Within r²SCAN+rVV10, C₆H₄Cl₂MnN₂ (space group P2₁/c, no. 14) is found to have a C44 of 11.2 GPa, a C55 of 1.8 GPa, a C66 of 0.1 GPa, a C15 of -1.1 GPa, a C25 of 0.2 GPa and a C35 of -3.9 GPa.
NaICl₄ (space group C2/c, no. 15) was studied in r²SCAN+rVV10 (remark: elastically unstable), where its C46 equals -1.8 GPa.
Within DFT-r2SCAN, CaCu₄As₂ (space group R-3m, no. 166) is found to have a C11 of 177 GPa, a C12 of 76.2 GPa, a C13 of 45.2 GPa, a C33 of 137 GPa, a C44 of 19.9 GPa and a C14 of 29.7 GPa.
ZnMn2O4 (space group Cm) was studied in r²SCAN+U, where its C44 equals 58.7 GPa, its C55 equals 48.4 GPa, its C66 equals 64.7 GPa, its C15 equals -16.0 GPa, its C25 equals 22.2 GPa and its C35 equals 6.1 GPa.